Simulation summary

[HSE06 + Boltzmann transport with a constant relaxation time] LaPt (space group Cmcm, #63), r2SCAN structure, axes a < c < b (remark: the same calculation in r2SCAN missed its lab check on Hall coefficients for a constant mean free path): ordinary Hall coefficient for B ∥ a and ωcτ ≪ 1 at 295 K (RH < 0 for electrons) = -0.587 ×10⁻¹⁰ m³/C, weak-field ordinary Hall coefficient at 295 K with the magnetic field along the b axis = -0.793 ×10⁻¹⁰ m³/C, ordinary Hall resistivity per unit field ρH/B at 295 K for weak B along c (negative for electron-like conduction) = -0.371 ×10⁻¹⁰ m³/C, direction-averaged ordinary low-field Hall coefficient RH at 295 K (negative for electrons) = -0.584 ×10⁻¹⁰ m³/C
[HSE06 + Boltzmann transport with a constant mean free path] Ta2B (space group I4/mcm, #140), r2SCAN structure (remark: the same calculation in r2SCAN missed its lab check; the lattice has imaginary phonons at 295 K in one or more functionals; so anisotropic that a polycrystal's value can lie far from the mean): ordinary Hall coefficient for B ∥ a and ωcτ ≪ 1 at 295 K (RH < 0 for electrons) = -1.45 ×10⁻¹⁰ m³/C, ordinary Hall resistivity per unit field ρH/B at 295 K for weak B along c (negative for electron-like conduction) = 1.02 ×10⁻¹⁰ m³/C, direction-averaged ordinary low-field Hall coefficient RH at 295 K (negative for electrons) = -0.628 ×10⁻¹⁰ m³/C
[r2SCAN+SOC + Boltzmann transport with a constant relaxation time] YPdZn (space group P-62m, #189), r2SCAN structure (remark: the same calculation in r2SCAN missed its lab check on Hall coefficients for a constant mean free path; a component's sign depends on the scattering that is assumed; so anisotropic that a polycrystal's value can lie far from the mean): ordinary Hall coefficient for B ∥ a and ωcτ ≪ 1 at 295 K (RH < 0 for electrons) = -1.71 ×10⁻¹⁰ m³/C, ordinary Hall resistivity per unit field ρH/B at 295 K for weak B along c (negative for electron-like conduction) = -6.86 ×10⁻¹⁰ m³/C, direction-averaged ordinary low-field Hall coefficient RH at 295 K (negative for electrons) = -3.43 ×10⁻¹⁰ m³/C
[PBEsol + Boltzmann transport with a constant mean free path] Pd8In2Se (space group P4/mmm, #123), r2SCAN structure (remark: the same calculation in r2SCAN missed its lab check): ordinary Hall coefficient for B ∥ a and ωcτ ≪ 1 at 295 K (RH < 0 for electrons) = 6.74 ×10⁻¹⁰ m³/C, ordinary Hall resistivity per unit field ρH/B at 295 K for weak B along c (negative for electron-like conduction) = 6.54 ×10⁻¹⁰ m³/C, direction-averaged ordinary low-field Hall coefficient RH at 295 K (negative for electrons) = 6.67 ×10⁻¹⁰ m³/C
[PBEsol + Boltzmann transport with a constant mean free path] ZrNbP (space group Pnma, #62), r2SCAN structure, axes b < a < c (remark: the same calculation in r2SCAN missed its lab check): ordinary Hall coefficient for B ∥ a and ωcτ ≪ 1 at 295 K (RH < 0 for electrons) = -2.52 ×10⁻¹⁰ m³/C, weak-field ordinary Hall coefficient at 295 K with the magnetic field along the b axis = -3.24 ×10⁻¹⁰ m³/C, ordinary Hall resistivity per unit field ρH/B at 295 K for weak B along c (negative for electron-like conduction) = -6.56 ×10⁻¹⁰ m³/C, direction-averaged ordinary low-field Hall coefficient RH at 295 K (negative for electrons) = -4.11 ×10⁻¹⁰ m³/C
[HSE06 + Boltzmann transport with a constant mean free path] Li4RhH4 (space group I4/m), r2SCAN structure (remark: the same calculation in r2SCAN missed its lab check; a component's sign depends on the scattering that is assumed): ordinary Hall coefficient for B ∥ a and ωcτ ≪ 1 at 295 K (RH < 0 for electrons) = -0.554 ×10⁻¹⁰ m³/C, ordinary Hall resistivity per unit field ρH/B at 295 K for weak B along c (negative for electron-like conduction) = -9.97 ×10⁻¹⁰ m³/C, direction-averaged ordinary low-field Hall coefficient RH at 295 K (negative for electrons) = -3.69 ×10⁻¹⁰ m³/C
[PBEsol + Boltzmann transport with a constant relaxation time] ScPd (space group Pm-3m), r2SCAN structure (remark: the same calculation in r2SCAN missed its lab check on Hall coefficients for a constant mean free path): ordinary RH (295 K, B → 0) = -0.445 ×10⁻¹⁰ m³/C
[r2SCAN+SOC + Boltzmann transport with a constant relaxation time] NiRhAs (space group P4/nmm, #129), r2SCAN structure (remark: the same calculation in r2SCAN missed its lab check on Hall coefficients for a constant mean free path): ordinary Hall coefficient for B ∥ a and ωcτ ≪ 1 at 295 K (RH < 0 for electrons) = -3.76 ×10⁻¹⁰ m³/C, ordinary Hall resistivity per unit field ρH/B at 295 K for weak B along c (negative for electron-like conduction) = 2.38 ×10⁻¹⁰ m³/C, direction-averaged ordinary low-field Hall coefficient RH at 295 K (negative for electrons) = -1.71 ×10⁻¹⁰ m³/C
[HSE06 + Boltzmann transport with a constant mean free path] Ca5Ag3 (space group I4/mcm), r2SCAN structure (remark: the same calculation in r2SCAN missed its lab check): ordinary Hall coefficient for B ∥ a and ωcτ ≪ 1 at 295 K (RH < 0 for electrons) = -7.69 ×10⁻¹⁰ m³/C, ordinary Hall resistivity per unit field ρH/B at 295 K for weak B along c (negative for electron-like conduction) = 0.067 ×10⁻¹⁰ m³/C, direction-averaged ordinary low-field Hall coefficient RH at 295 K (negative for electrons) = -5.10 ×10⁻¹⁰ m³/C
[HSE06 + Boltzmann transport with a constant relaxation time] HgCd2 (space group I4/mmm, #139), r2SCAN structure (remark: the same calculation in r2SCAN missed its lab check on Hall coefficients for a constant mean free path; the mean Hall coefficient's sign depends on the scattering that is assumed): ordinary Hall coefficient for B ∥ a and ωcτ ≪ 1 at 295 K (RH < 0 for electrons) = -0.157 ×10⁻¹⁰ m³/C, ordinary Hall resistivity per unit field ρH/B at 295 K for weak B along c (negative for electron-like conduction) = -0.684 ×10⁻¹⁰ m³/C, direction-averaged ordinary low-field Hall coefficient RH at 295 K (negative for electrons) = -0.333 ×10⁻¹⁰ m³/C
[LAK + Boltzmann transport with a constant mean free path] Y3Ni4B4C3 (space group I4/mmm, #139), r2SCAN structure (remark: the same calculation in r2SCAN missed its lab check): ordinary Hall coefficient for B ∥ a and ωcτ ≪ 1 at 295 K (RH < 0 for electrons) = -6.73 ×10⁻¹⁰ m³/C, ordinary Hall resistivity per unit field ρH/B at 295 K for weak B along c (negative for electron-like conduction) = -7.58 ×10⁻¹⁰ m³/C, direction-averaged ordinary low-field Hall coefficient RH at 295 K (negative for electrons) = -7.01 ×10⁻¹⁰ m³/C
[r2SCAN+SOC + Boltzmann transport with a constant mean free path] ScRu6P4 (space group P-6m2, #187), r2SCAN structure (remark: the same calculation in r2SCAN missed its lab check; a component's sign depends on the scattering that is assumed; so anisotropic that a polycrystal's value can lie far from the mean): ordinary Hall coefficient for B ∥ a and ωcτ ≪ 1 at 295 K (RH < 0 for electrons) = 1.09 ×10⁻¹⁰ m³/C, ordinary Hall resistivity per unit field ρH/B at 295 K for weak B along c (negative for electron-like conduction) = -1.10 ×10⁻¹⁰ m³/C, direction-averaged ordinary low-field Hall coefficient RH at 295 K (negative for electrons) = 0.358 ×10⁻¹⁰ m³/C